DFT results

r²SCAN+rVV10 run on C adatom on Mo(211) (remark: the slab's magnetism may be an artefact) finished: distance to the nearest Mo atom (at the easiest hop's saddle) = 1.91 Å, height above the clean surface's outermost atom (at the easiest hop's saddle) = 0.65 Å, Bader charge (at the easiest hop's saddle) = -1.10 e, magnitude of its Hirshfeld spin moment (at the easiest hop's saddle) = 0.01 μB